Relaxed structures from a DFT study of a free-standing 1.28 nm thick (100) film of NiSi (Pnma); 20 atomic layers, both faces Si-terminated and cut 0.87 Å above the next Ni layer, with 5.4 H atoms/nm² adsorbed in an ordered layer on the top face

They can include metastable forms, forms that only their symmetry keeps from distorting, and reference structures, such as a clean host or a free molecule. Many lattices were held, and may come from another functional.

A film (1 H, 10 Ni and 10 Si atoms), relaxed in PBEsol:
21
Lattice="3.3378 0 0 0 5.5713 0 0 0 27.1" pbc="T T F"
Si 2.5 5.087 7.62
Ni 2.5 1.704 8.416
Ni 0.831 3.803 8.495
Si 0.83 0.523 9.284
Si 2.499 3.267 10.044
Ni 2.498 1.066 10.966
Ni 0.83 4.573 11.023
Si 0.83 2.356 11.887
Si 2.498 5.123 12.627
Ni 2.498 1.775 13.505
Ni 0.829 3.855 13.598
Si 0.829 0.495 14.456
Si 2.498 3.284 15.205
Ni 2.499 1.047 16.056
Ni 0.83 4.559 16.135
Si 0.831 2.362 17.006
Si 2.501 5.118 17.871
Ni 2.5 1.806 18.55
Ni 0.832 3.867 18.685
Si 0.832 0.612 19.526
H 0.83 0.066 20.939

A film (1 H, 10 Ni and 10 Si atoms), relaxed in PBEsol:
21
Lattice="3.3378 0 0 0 5.5713 0 0 0 27.1" pbc="T T F"
Si 2.491 5.013 7.583
Ni 2.491 1.642 8.373
Ni 0.823 3.734 8.453
Si 0.822 0.461 9.239
Si 2.491 3.212 9.997
Ni 2.493 1.007 10.919
Ni 0.822 4.515 10.98
Si 0.824 2.3 11.836
Si 2.491 5.056 12.583
Ni 2.496 1.706 13.441
Ni 0.824 3.786 13.556
Si 0.828 0.432 14.411
Si 2.493 3.188 15.156
Ni 2.497 0.981 16.017
Ni 0.823 4.476 16.075
Si 0.832 2.261 17.016
Si 2.498 4.976 17.706
Ni 2.525 1.672 18.595
Ni 0.83 3.811 18.634
Si 0.86 0.344 19.457
H 2.257 1.309 20.093

A film (1 H, 10 Ni and 10 Si atoms), relaxed in PBEsol:
21
Lattice="3.3378 0 0 0 5.5713 0 0 0 27.1" pbc="T T F"
Si 2.571 5.042 7.627
Ni 2.571 1.66 8.421
Ni 0.902 3.754 8.493
Si 0.902 0.475 9.279
Si 2.571 3.227 10.04
Ni 2.571 1.013 10.954
Ni 0.902 4.524 11.02
Si 0.902 2.307 11.875
Si 2.571 5.062 12.621
Ni 2.571 1.716 13.47
Ni 0.902 3.789 13.603
Si 0.902 0.433 14.44
Si 2.571 3.199 15.195
Ni 2.571 0.992 16.022
Ni 0.902 4.488 16.14
Si 0.902 2.255 17.009
Si 2.571 5.084 17.764
Ni 2.571 1.718 18.605
Ni 0.902 3.806 18.657
H 2.571 3.269 19.247
Si 0.902 0.392 19.493

A film (1 H, 10 Ni and 10 Si atoms), relaxed in r2SCAN:
21
Lattice="3.3378 0 0 0 5.5713 0 0 0 27.1" pbc="T T F"
Si 2.571 5.051 7.612
Ni 2.571 1.649 8.425
Ni 0.902 3.77 8.486
Si 0.902 0.458 9.261
Si 2.571 3.211 10.044
Ni 2.571 1.019 10.956
Ni 0.902 4.517 11.012
Si 0.902 2.314 11.872
Si 2.571 5.074 12.627
Ni 2.571 1.71 13.478
Ni 0.902 3.795 13.596
Si 0.902 0.424 14.438
Si 2.571 3.192 15.198
Ni 2.571 0.998 16.031
Ni 0.902 4.482 16.137
Si 0.902 2.267 17.006
Si 2.571 5.099 17.781
Ni 2.571 1.715 18.61
Ni 0.902 3.819 18.656
H 2.571 3.247 19.245
Si 0.902 0.393 19.502

A film (1 H, 10 Ni and 10 Si atoms), relaxed in PBEsol:
21
Lattice="3.3378 0 0 0 5.5713 0 0 0 27.1" pbc="T T F"
Si 2.505 5.067 7.623
Ni 2.505 1.69 8.425
Ni 0.836 3.78 8.49
Si 0.836 0.507 9.288
Si 2.505 3.265 10.039
Ni 2.505 1.056 10.968
Ni 0.836 4.564 11.03
Si 0.836 2.346 11.883
Si 2.505 5.102 12.629
Ni 2.505 1.749 13.491
Ni 0.836 3.833 13.602
Si 0.836 0.472 14.459
Si 2.505 3.235 15.209
Ni 2.505 1.025 16.049
Ni 0.836 4.521 16.133
Si 0.836 2.306 17.062
Si 2.505 5.038 17.761
Ni 2.505 1.668 18.637
Ni 0.836 3.836 18.701
Si 0.836 0.45 19.487
H 0.836 4.553 20.226

A film (1 H, 10 Ni and 10 Si atoms), relaxed in r2SCAN:
21
Lattice="3.3378 0 0 0 5.5713 0 0 0 27.1" pbc="T T F"
Si 2.505 5.075 7.626
Ni 2.505 1.68 8.431
Ni 0.836 3.794 8.489
Si 0.836 0.495 9.274
Si 2.505 3.248 10.045
Ni 2.505 1.059 10.974
Ni 0.836 4.555 11.022
Si 0.836 2.351 11.881
Si 2.505 5.112 12.635
Ni 2.505 1.744 13.498
Ni 0.836 3.837 13.594
Si 0.836 0.463 14.453
Si 2.505 3.227 15.211
Ni 2.505 1.03 16.055
Ni 0.836 4.517 16.127
Si 0.836 2.318 17.056
Si 2.505 5.05 17.766
Ni 2.505 1.655 18.647
Ni 0.836 3.84 18.691
Si 0.836 0.44 19.492
H 0.836 4.571 20.226
